First-principles data

At the PET-OMat-S (machine-learned potential) level, P₂Ru₂Sc [I4/mmm] shows a single-crystal elastic constant C44 of 66.84 GPa, an isotropic Poisson ratio (VRH) of 0.288, a longitudinal sound speed in the polycrystalline material of 6.649 km s⁻¹, a transverse sound velocity vt of the polycrystalline aggregate of 3.628 km s⁻¹ and a Debye characteristic temperature from elastic data of 489.7 K.
According to PBEsol, Hg₂Te₃Zn [I-4m2] has a single-crystal elastic constant C44 of 23.42 GPa, an isotropic Poisson ratio (VRH) of 0.335, a longitudinal sound speed in the polycrystalline material of 3.016 km s⁻¹, a transverse sound velocity vt of the polycrystalline aggregate of 1.503 km s⁻¹ and a Debye characteristic temperature from elastic data of 157.8 K.